Task: estimate the DFT (r2SCAN) result for Na2TlBiI4Br2 (P1, #1).
Answer: min. optical phonon freq. at Γ (imag. as negative) 28.35 1/cm, mean high-frequency relative permittivity 4.321 and directionally averaged long-wavelength refractive index 2.079

Task: estimate the PET-OMat-S (machine-learned potential) result for MnNiIrPt (Pmmm, #47) (cell parameters taken from VNiIrPt).
Answer: min. optical phonon freq. at Γ (imag. as negative) 115.4 1/cm

Q: What does MACE-MPA-0 (machine-learned potential) give for YAgZnAl2 (I4mm) (on the lattice of YCuZnAl2)?
A: The min. optical phonon freq. at Γ (imag. as negative) is 96.52 1/cm.

Task: estimate the DFT-PBEsol result for NiAs-type niobium monosulfide (P63/mmc, #194) (+1% axial strain in the [1-100] direction).
Answer: min. optical phonon freq. at Γ (imag. as negative) 151.6 1/cm

Q: What does DFT (r2SCAN) give for Mg3MoP4 (Pmn21, #31) (-1% axial strain in the [100] direction)?
A: The min. optical phonon freq. at Γ (imag. as negative) is 61.35 1/cm.

Task: estimate the DFT-PBEsol result for Zr2TiPt3GeSi2 (Imm2, #44) (sheared by +2.25% between the [010] and [001] axes).
Answer: min. optical phonon freq. at Γ (imag. as negative) 93.86 1/cm, mean high-frequency relative permittivity 17.36 and directionally averaged long-wavelength refractive index 4.166

Q: What does HISS give for beta-hafnium molybdate (C2/c, #15) (+3% axial strain in the [100] direction)?
A: The min. optical phonon freq. at Γ (imag. as negative) is 66.37 1/cm.

Q: What does hybrid DFT (HSE06) give for Y2GaAl (P4/mmm)?
A: The min. optical phonon freq. at Γ (imag. as negative) is 111.4 1/cm.

Task: estimate the PET-OMat-S (machine-learned potential) result for MgHfPd2 (Fm-3m, #225) ((111) in-plane biaxial strain of +3%, no out-of-plane cell relaxation).
Answer: min. optical phonon freq. at Γ (imag. as negative) 61.49 1/cm

Task: estimate the DFT-PBEsol result for CsNaOsO4 (I-4, #82).
Answer: min. optical phonon freq. at Γ (imag. as negative) 69.56 1/cm

Task: estimate the HSE06+D3 result for aluminum monoselenide (R-3m, #166).
Answer: min. optical phonon freq. at Γ (imag. as negative) 64.70 1/cm

Q: What does DFT-PBEsol give for MgY4Se7 (Cm)?
A: The min. optical phonon freq. at Γ (imag. as negative) is 41.66 1/cm.

Q: What does DFT-PBEsol give for CuNi4Al5 (P4/mmm, #123)?
A: The min. optical phonon freq. at Γ (imag. as negative) is 96.39 1/cm, the ρph(300 K) in the ab plane is 6.308 μΩ cm, the phonon-induced electrical resistivity in the c direction at 300 K is 8.118 μΩ cm, the electron-phonon coupling strength λ is 0.263 and the electron mean free path (EMFP) at 300 K is 17.43 nm.

Q: What does DFT-PBEsol give for BaAuIn3 (I4mm, #107) (+1% (110) biaxial strain)?
A: The min. optical phonon freq. at Γ (imag. as negative) is 44.50 1/cm.

Task: estimate the MACE-MPA-0 (machine-learned potential) result for La2OS2 (Ibam, #72).
Answer: min. optical phonon freq. at Γ (imag. as negative) 90.85 1/cm

Task: estimate the DFT-PBEsol result for La2Rh (R-3m) (-2.4% biaxial strain in the (0001) plane, other dimensions held) (remark: doubtful: it relaxed to a cell whose proportions differ from the given one's by over 8%).
Answer: min. optical phonon freq. at Γ (imag. as negative) 73.53 1/cm

Task: estimate the DFT-PBEsol result for BeHgZnS3 (Imm2) (-1.5% biaxial strain in the (100) plane).
Answer: min. optical phonon freq. at Γ (imag. as negative) 36.70 1/cm

Q: What does hybrid DFT (HSE06) give for Sr2CuInO3Te (P4/nmm, #129)?
A: The min. optical phonon freq. at Γ (imag. as negative) is -76.36 1/cm.

Q: What does MACE-MPA-0 (machine-learned potential) give for dititanium nitride (Cmcm, #63)?
A: The min. optical phonon freq. at Γ (imag. as negative) is 144.8 1/cm.

Task: estimate the hybrid DFT (HSE06) result for ScPdCoGa (F-43m, #216) (remark: not the ground state).
Answer: min. optical phonon freq. at Γ (imag. as negative) 143.7 1/cm

Q: What does hybrid DFT (HSE06) give for YPd2Ge2 (I4/mmm, #139)?
A: The min. optical phonon freq. at Γ (imag. as negative) is 80.77 1/cm.

Q: What does WC give for La3P2S (Immm, #71)?
A: The min. optical phonon freq. at Γ (imag. as negative) is 104.2 1/cm.

Q: What does MACE-MPA-0 (machine-learned potential) give for MgCd3Te4 (P3m1) (+2% uniaxial strain along [1-100], other dimensions held)?
A: The min. optical phonon freq. at Γ (imag. as negative) is 24.45 1/cm.

Task: estimate the PET-MAD-S 1.6 (machine-learned potential) result for Ga2Al2As3Bi (Fmm2, #42).
Answer: min. optical phonon freq. at Γ (imag. as negative) 68.64 1/cm, κl,avg (300 K) 16.64 W/(m K) and isotropic average of the lattice thermal conductivity tensor at 300 K in the absence of isotopic disorder 16.80 W/(m K)

Q: What does DFT-PBEsol give for MoTi2SiC4 (P3m1, #156)?
A: The min. optical phonon freq. at Γ (imag. as negative) is 90.10 1/cm.

Q: What does DFT-PBEsol give for Rb3BAs2 (C2/c, #15) (P = 1.5 GPa)?
A: The min. optical phonon freq. at Γ (imag. as negative) is 46.01 1/cm.

Q: What does hybrid DFT (HSE06) give for K2CdZnF6 (Fm-3m, #225)?
A: The min. optical phonon freq. at Γ (imag. as negative) is -67.72 1/cm.

Q: What does DFT (r2SCAN) give for Fr5CuO2S (P4/mmm)?
A: The min. optical phonon freq. at Γ (imag. as negative) is 17.13 1/cm.

Task: estimate the HISS result for TiZr2Zn3 (P4/mmm).
Answer: min. optical phonon freq. at Γ (imag. as negative) 107.0 1/cm

Q: What does DFT-PBEsol give for RhNiCuAl3 (Amm2, #38)?
A: The min. optical phonon freq. at Γ (imag. as negative) is 111.3 1/cm.

Task: estimate the DFT (r2SCAN) result for ZnAl2SnP4 (I-42m).
Answer: min. optical phonon freq. at Γ (imag. as negative) 107.1 1/cm

Task: estimate the PET-OMAD-S+D3(BJ) (machine-learned potential) result for In3GaSe2S2 (Cm, #8) (P = 6 GPa).
Answer: min. optical phonon freq. at Γ (imag. as negative) 47.68 1/cm